When Ge₈SbTe (#36) is calculated with r2SCAN+D4, the calculated band gap is 0.27 eV. When Ti₁₁Ta₉Ge₆C₁₆Sb₂ (#166) is calculated with DFT-PBEsol, the volume is 12.6 Å³ per atom. We ran DFT (r2SCAN) on Fe₉GaGe₂ (#194) and found that its bulk modulus is 145 GPa. When the (001) surface of KNa5As2 (Immm) is calculated with r2SCAN+rVV10, the surface energy is 0.35 J/m².